First-principles data

At the LDA against the same structure level, ZnTiN2 (zinc titanium nitride) in P3m1, #156 (compare: structure) shows a relative energy ΔE_LDA with respect to the trial's reported lower-energy structure of -1 meV/atom.
At the r2SCAN level, AuIrLa2 in P2_1/m, #11 shows a net spin moment of 0.00 μB/atom.
According to r2SCAN, MnNiSe2 in R-3m, #166 has a largest atomic magnetic moment of 4.26 μ_B, a spontaneous magnetization of 0.49 T, an abs((N_↑ − N_↓)/(N_↑ + N_↓)) at EF of 99 % and an E(lowest non-FM order) − E(FM) of 8 meV per magnetic atom.
At the r2SCAN level, Hf2BaRaO6 in P6_3/mmc, #194 shows a volume of 15.9 Å³/atom.